{"compound": "3R-ZrCl2", "system": "free holes", "method": "r2SCAN+SOC", "remark": "The undoped crystal's own electrons and holes change the coefficient by 10 μV/K or more up to 10¹⁸ per cm³ at 900 K, and the second set's often at heavier doping and lower temperature too. Those values hang on the gap, and on giving electrons and holes the same relaxation time. r2SCAN usually makes a gap too narrow. HSE06 gives these bands a gap of 1.36 eV", "Seebeck coefficient at 900 K (doping 1e+18 per cm³) [μV/K]": 392, "Seebeck coefficient at 900 K (doping 1e+19 per cm³) [μV/K]": 494, "Seebeck coefficient at 900 K (doping 1e+20 per cm³) [μV/K]": 304, "Seebeck coefficient at 900 K (doping 1e+21 per cm³) [μV/K]": 119}
{"compound": "LiNbO2", "space_group": "No. 194", "system": "conduction-band electrons", "method": "r2SCAN+SOC", "Seebeck coefficient at 900 K (doping 1e+18 per cm³) [μV/K]": -847, "Seebeck coefficient at 900 K (doping 1e+19 per cm³) [μV/K]": -649, "Seebeck coefficient at 900 K (doping 1e+20 per cm³) [μV/K]": -451, "Seebeck coefficient at 900 K (doping 1e+21 per cm³) [μV/K]": -258}
{"compound": "BaAg2GeTe3S", "space_group": "No. 1", "system": "conduction-band electrons", "method": "r2SCAN+SOC", "remark": "The undoped crystal's own electrons and holes change the coefficient by 10 μV/K or more up to 10¹⁹ per cm³ at 600 K and up to 10¹⁹ at 900 K, and the second set's often at heavier doping and lower temperature too. Those values hang on the gap, and on giving electrons and holes the same relaxation time. r2SCAN usually makes a gap too narrow. HSE06 gives these bands a gap of 0.65 eV", "Seebeck coefficient at 900 K (doping 1e+18 per cm³) [μV/K]": -36, "Seebeck coefficient at 900 K (doping 1e+19 per cm³) [μV/K]": -134, "Seebeck coefficient at 900 K (doping 1e+20 per cm³) [μV/K]": -167, "Seebeck coefficient at 900 K (doping 1e+21 per cm³) [μV/K]": -72}
{"compound": "Ba2CaIn2As4", "space_group": "No. 12", "system": "free holes", "method": "HSE06+SOC", "Seebeck coefficient at 900 K (doping 1e+18 per cm³) [μV/K]": 84, "Seebeck coefficient at 900 K (doping 1e+19 per cm³) [μV/K]": 468, "Seebeck coefficient at 900 K (doping 1e+20 per cm³) [μV/K]": 297, "Seebeck coefficient at 900 K (doping 1e+21 per cm³) [μV/K]": 112}
{"compound": "BaSr3O4", "space_group": "No. 65", "system": "conduction-band electrons", "method": "r2SCAN+SOC", "Seebeck coefficient at 900 K (doping 1e+18 per cm³) [μV/K]": -655, "Seebeck coefficient at 900 K (doping 1e+19 per cm³) [μV/K]": -457, "Seebeck coefficient at 900 K (doping 1e+20 per cm³) [μV/K]": -265, "Seebeck coefficient at 900 K (doping 1e+21 per cm³) [μV/K]": -104}
{"compound": "CaTi2SnO6", "space_group": "Amm2", "system": "holes", "method": "HSE06+SOC", "Seebeck coefficient at 900 K (doping 1e+18 per cm³) [μV/K]": 702, "Seebeck coefficient at 900 K (doping 1e+19 per cm³) [μV/K]": 503, "Seebeck coefficient at 900 K (doping 1e+20 per cm³) [μV/K]": 307, "Seebeck coefficient at 900 K (doping 1e+21 per cm³) [μV/K]": 129}
{"compound": "low-BaSi2O5", "system": "conduction-band electrons", "method": "HSE06+SOC", "Seebeck coefficient at 900 K (doping 1e+18 per cm³) [μV/K]": -545, "Seebeck coefficient at 900 K (doping 1e+19 per cm³) [μV/K]": -348, "Seebeck coefficient at 900 K (doping 1e+20 per cm³) [μV/K]": -164}
{"compound": "PbTi3O7", "space_group": "No. 11", "system": "free holes", "method": "r2SCAN+SOC", "Seebeck coefficient at 900 K (doping 1e+18 per cm³) [μV/K]": 737, "Seebeck coefficient at 900 K (doping 1e+19 per cm³) [μV/K]": 539, "Seebeck coefficient at 900 K (doping 1e+20 per cm³) [μV/K]": 340, "Seebeck coefficient at 900 K (doping 1e+21 per cm³) [μV/K]": 143}
{"compound": "Li4SrP2", "space_group": "R-3m", "system": "electrons", "method": "r2SCAN+SOC", "Seebeck coefficient at 900 K (doping 1e+18 per cm³) [μV/K]": -673, "Seebeck coefficient at 900 K (doping 1e+19 per cm³) [μV/K]": -476, "Seebeck coefficient at 900 K (doping 1e+20 per cm³) [μV/K]": -282, "Seebeck coefficient at 900 K (doping 1e+21 per cm³) [μV/K]": -116}
{"compound": "Cs3TbF6", "space_group": "Fm-3m", "system": "electrons", "method": "HSE06", "Seebeck coefficient at 900 K (doping 1e+18 per cm³) [μV/K]": -542, "Seebeck coefficient at 900 K (doping 1e+19 per cm³) [μV/K]": -345, "Seebeck coefficient at 900 K (doping 1e+20 per cm³) [μV/K]": -162}
{"compound": "double perovskite Cs2NaLaCl6", "system": "free holes", "method": "r2SCAN+SOC", "Seebeck coefficient at 900 K (doping 1e+18 per cm³) [μV/K]": 834, "Seebeck coefficient at 900 K (doping 1e+19 per cm³) [μV/K]": 636, "Seebeck coefficient at 900 K (doping 1e+20 per cm³) [μV/K]": 437, "Seebeck coefficient at 900 K (doping 1e+21 per cm³) [μV/K]": 238}
{"compound": "CaLaGaO4", "space_group": "No. 62", "system": "free holes", "method": "HSE06+SOC", "remark": "The holes are so heavy that they may hop rather than move in bands, which the calculation assumes", "Seebeck coefficient at 900 K (doping 1e+18 per cm³) [μV/K]": 838, "Seebeck coefficient at 900 K (doping 1e+19 per cm³) [μV/K]": 639, "Seebeck coefficient at 900 K (doping 1e+20 per cm³) [μV/K]": 441, "Seebeck coefficient at 900 K (doping 1e+21 per cm³) [μV/K]": 243}
{"compound": "RuGa2", "space_group": "No. 70", "system": "free holes", "method": "HSE06+SOC", "Seebeck coefficient at 900 K (doping 1e+18 per cm³) [μV/K]": 272, "Seebeck coefficient at 900 K (doping 1e+19 per cm³) [μV/K]": 261, "Seebeck coefficient at 900 K (doping 1e+20 per cm³) [μV/K]": 139}
{"compound": "Sr3ScIrO6", "space_group": "No. 167", "system": "conduction-band electrons", "method": "r2SCAN+SOC", "Seebeck coefficient at 900 K (doping 1e+18 per cm³) [μV/K]": -751, "Seebeck coefficient at 900 K (doping 1e+19 per cm³) [μV/K]": -553, "Seebeck coefficient at 900 K (doping 1e+20 per cm³) [μV/K]": -355, "Seebeck coefficient at 900 K (doping 1e+21 per cm³) [μV/K]": -164}
{"compound": "Ca3Ta2O8", "space_group": "No. 15", "system": "free holes", "method": "r2SCAN+SOC", "Seebeck coefficient at 900 K (doping 1e+18 per cm³) [μV/K]": 774, "Seebeck coefficient at 900 K (doping 1e+19 per cm³) [μV/K]": 575, "Seebeck coefficient at 900 K (doping 1e+20 per cm³) [μV/K]": 376, "Seebeck coefficient at 900 K (doping 1e+21 per cm³) [μV/K]": 171}
{"compound": "Ca2(BO3)Cl", "space_group": "No. 14", "system": "conduction-band electrons", "method": "HSE06+SOC", "Seebeck coefficient at 900 K (doping 1e+18 per cm³) [μV/K]": -547, "Seebeck coefficient at 900 K (doping 1e+19 per cm³) [μV/K]": -350, "Seebeck coefficient at 900 K (doping 1e+20 per cm³) [μV/K]": -169}
{"compound": "BaSbO2Cl", "space_group": "No. 63", "system": "free holes", "method": "HSE06+SOC", "Seebeck coefficient at 900 K (doping 1e+18 per cm³) [μV/K]": 768, "Seebeck coefficient at 900 K (doping 1e+19 per cm³) [μV/K]": 570, "Seebeck coefficient at 900 K (doping 1e+20 per cm³) [μV/K]": 372, "Seebeck coefficient at 900 K (doping 1e+21 per cm³) [μV/K]": 174}
{"compound": "Ba2Mg2As2O", "space_group": "C2/m", "system": "electrons", "method": "r2SCAN+SOC", "Seebeck coefficient at 900 K (doping 1e+18 per cm³) [μV/K]": -537, "Seebeck coefficient at 900 K (doping 1e+19 per cm³) [μV/K]": -341, "Seebeck coefficient at 900 K (doping 1e+20 per cm³) [μV/K]": -165, "Seebeck coefficient at 900 K (doping 1e+21 per cm³) [μV/K]": -81}
{"compound": "LaPdSbO6", "space_group": "P312", "system": "electrons", "method": "HSE06+SOC", "Seebeck coefficient at 900 K (doping 1e+18 per cm³) [μV/K]": -805, "Seebeck coefficient at 900 K (doping 1e+19 per cm³) [μV/K]": -607, "Seebeck coefficient at 900 K (doping 1e+20 per cm³) [μV/K]": -409, "Seebeck coefficient at 900 K (doping 1e+21 per cm³) [μV/K]": -214}
{"compound": "InP3", "space_group": "No. 166", "system": "conduction-band electrons", "method": "HSE06+SOC", "Seebeck coefficient at 900 K (doping 1e+18 per cm³) [μV/K]": 19, "Seebeck coefficient at 900 K (doping 1e+19 per cm³) [μV/K]": 19, "Seebeck coefficient at 900 K (doping 1e+20 per cm³) [μV/K]": 11, "Seebeck coefficient at 900 K (doping 1e+21 per cm³) [μV/K]": -28}
{"compound": "ScVO4", "space_group": "No. 63", "system": "free holes", "method": "HSE06+SOC", "Seebeck coefficient at 900 K (doping 1e+18 per cm³) [μV/K]": 812, "Seebeck coefficient at 900 K (doping 1e+19 per cm³) [μV/K]": 614, "Seebeck coefficient at 900 K (doping 1e+20 per cm³) [μV/K]": 416, "Seebeck coefficient at 900 K (doping 1e+21 per cm³) [μV/K]": 217}
{"compound": "TlScMo2O8", "space_group": "No. 164", "system": "free holes", "method": "r2SCAN+SOC", "Seebeck coefficient at 900 K (doping 1e+18 per cm³) [μV/K]": 810, "Seebeck coefficient at 900 K (doping 1e+19 per cm³) [μV/K]": 612, "Seebeck coefficient at 900 K (doping 1e+20 per cm³) [μV/K]": 414, "Seebeck coefficient at 900 K (doping 1e+21 per cm³) [μV/K]": 222}
{"compound": "MgCd3Se4", "space_group": "No. 215", "system": "conduction-band electrons", "method": "r2SCAN+SOC", "Seebeck coefficient at 900 K (doping 1e+18 per cm³) [μV/K]": -391, "Seebeck coefficient at 900 K (doping 1e+19 per cm³) [μV/K]": -204, "Seebeck coefficient at 900 K (doping 1e+20 per cm³) [μV/K]": -72}
{"compound": "Ba2ZnSb2", "space_group": "Ibam", "system": "holes", "method": "HSE06+SOC", "Seebeck coefficient at 900 K (doping 1e+18 per cm³) [μV/K]": 140, "Seebeck coefficient at 900 K (doping 1e+19 per cm³) [μV/K]": 362, "Seebeck coefficient at 900 K (doping 1e+20 per cm³) [μV/K]": 236, "Seebeck coefficient at 900 K (doping 1e+21 per cm³) [μV/K]": 93}